Simulation summary

| crystal | symmetry | system | functional | remark | result |
|---|---|---|---|---|---|
| Pd2GeAs | Pmn21 | - | DFT (r2SCAN) | - | volume per atom 16.6 A^3/atom |
| HgInPb3Bi (30-32) surface | P-6, hexagonal | - | DFT-LDA | - | γ_surf 0.48 J m-2 |
| GeSi7C8 | Pmm2, orthorhombic | carriers: both | PBEsol, with HSE06's band energies | - | electron mobility μ_e along the most favorable axis, from full electron–phonon matrix elements 2100 cm² V⁻¹ s⁻¹; weighted electron mobility μ(m*_DOS/m_e)^(3/2) 760 cm² V⁻¹ s⁻¹; electron momentum scattering time 330 fs; absolute value of the Seebeck coefficient S at n = 10¹⁸ cm⁻³ (n-type, same model) 390 μV K⁻¹; acoustic phonon contribution to electron resistivity (to the nearest 5%) 25 %; DOS effective mass m*_d of electrons with HSE06 band energies 0.55 mₑ |
| Cs5GeAs3 | Pnma, orthorhombic | - | hybrid DFT (HSE06) | - | computed E_gap 1.27 eV |
| MgAs2 | I4_122, tetragonal | - | hybrid DFT (HSE06) | - | computed E_gap 1.49 eV |
| PdHgAs (114) surface | I4/mmm, tetragonal | - | DFT (PBEsol) | - | γ_surf 0.72 J m-2 |
| La2BeO4 (011) surface | Pnma, orthorhombic | - | DFT (r2SCAN) | - | E_vac − E_VBM 5.13 eV |
| InBi | P4/mmm | (211) surface | DFT (r2SCAN) | perhaps lowered by a distortion | γ_surf 0.18 J m-2 |
| Li2TiO3 | Fddd, orthorhombic | - | r2SCAN+U | - | bulk modulus K 123 GPa |
| NiHf3Se6 | P6_3cm, hexagonal | - | r2SCAN+rVV10 | - | total magnetic moment per atom 0.00 Bohr magnetons per atom |
| Gd2Ni2O7 | Fd-3m, cubic | - | DFT (r2SCAN) | - | ΔE_f -2.19 eV/atom |
| Na2InAlGe4 | Cc, monoclinic | temperature: 300 | r2SCAN+rVV10 | - | phonon thermal conductivity along the c axis at 300 K from r2SCAN Boltzmann transport calculations 0.95 W m-1 K-1 |
| InSb3O6 | C2 | - | r2SCAN+rVV10 | - | ΔE_f -1.54 eV/atom |
| CaNb2O4 | Pbcm, orthorhombic | - | DFT (r2SCAN) | - | ΔE_f -2.93 eV/atom |
| TlPO3 | P-42_1c, tetragonal | - | DFT (r2SCAN) | - | volume per atom 18.4 A^3/atom |
| NaTaO2 | P6_3/mmc, hexagonal | temperature: 300, mass of: Ta, mass: 92.9 | Boltzmann equation in the hybrid HSE06, with Ta's mass set to 92.9 | - | HSE06 Boltzmann-transport mean phonon thermal conductivity at 300 K with mass substitution on one element 34.63 W m-1 K-1; largest principal value of the HSE06 BTE lattice thermal conductivity tensor at 300 K after mass substitution on one element 47.62 W m-1 K-1; lattice thermal conductivity along the least conductive direction at 300 K (BTE, HSE06, atomic mass of one element changed) 8.65 W m-1 K-1; HSE06 BTE anisotropy factor of κ_lat (max/min over directions) at T = 300 K with the mass of one atomic species changed 5.51; average κ_L without isotope scattering at 300 K (HSE06 BTE, one element's mass modified) 34.65 W m-1 K-1; mean frequency-normalised phonon broadening at 300 K from HSE06 Boltzmann transport with one element's atomic mass artificially changed 0.89 % |
| Cd5Ga2Sb2S5 (010) surface | Imm2, orthorhombic | - | r2SCAN+rVV10 | - | E_vac − E_VBM 4.83 eV |
| Sr3Y2O6 | P-3m1, trigonal | - | r2SCAN+rVV10 | - | total magnetic moment per atom 0.00 Bohr magnetons per atom |
| Ba3NTe | Pm-3m, cubic | - | r2SCAN+rVV10 | - | ΔE_f -1.11 eV/atom |
| Al4Si3O12 (001) surface | Pnma, orthorhombic | - | DFT (r2SCAN) | may be polar | γ_surf 1.62 J m-2 |
| Mn2Fe3Pd3 | P-4m2 | - | DFT (r2SCAN) | - | volume per atom 14.0 A^3/atom |
| HfSe5 | Pmmn, orthorhombic | - | rev-vdW-DF2 | - | ρ 5.90 g/cm³; decomposition energy (negative if stable) 26 meV per atom; N(E_F) 0.00 per eV per atom |
| ZnCo2O4 | P4_122, tetragonal | - | r2SCAN, at 300 K with vibrations | - | phonon-corrected volume V at 300 K from the r2SCAN meta-GGA 9.87 A^3/atom |
| MgSn2S4 | Fd-3m | - | DFT (r2SCAN) | - | reflectance contrast between polarisations at 633 nm 0 points; average interband ε_2 from 800 to 2500 nm 0.0; mean absorption cross section per unit volume of a small sphere in water at wavelengths from 700 to 1350 nm 14.2 μm² per μm³; mean absorption cross section per unit volume of a small sphere in water at wavelengths from 400 to 700 nm 4.5 μm² per μm³ |
| AgGaGe2P4 | I-4, tetragonal | temperature: 300, grain: 50 | DFT (r2SCAN) | - | phonon thermal conductivity along the c axis at 300 K from r2SCAN Boltzmann transport calculations 16.97 W m-1 K-1; fraction of bulk lattice thermal conductivity retained at a grain size of 50 nm at 300 K (r2SCAN) 27 % |
| Al4Si | R-3m | - | DFT (r2SCAN) | - | total magnetic moment per atom 0.00 Bohr magnetons per atom |
| Fe2Ga3N5 | Imm2, orthorhombic | - | hybrid DFT (HSE06) | - | computed min. direct gap 3.13 eV; computed E_g (with SOC) 2.42 eV |
| Ba3HfNb4O15 | P4bm, tetragonal | - | DFT (r2SCAN) | - | ΔE_f -3.22 eV/atom |
| InGa5N6 | Pmc21 | temperature: 300, bands: hse06, carriers: holes, doping: 19 | phonons at Γ and the response to a field (r2SCAN) | - | total (electronic + ionic) dielectric constant passed to AMSET 10.5; effective PO phonon energy ħω_PO 85 meV |
| YSbO4 | C2/c, monoclinic | - | DFT (r2SCAN) | - | shear modulus G 82 GPa; Young's modulus E 210 GPa |
| InGaAl2Bi3As | Cm, monoclinic | - | r2SCAN, with independent particles | - | imaginary refractive index k of the film at 365 nm 2.53; optical constant n of the film at a wavelength of 365 nm 4.01 |
| ZnTa2O6 | Pbcn, orthorhombic | - | MPB, on r2SCAN with the gap of HSE06 | - | minimum waveguide pitch (two guides, λ = 532 nm) 771 nm |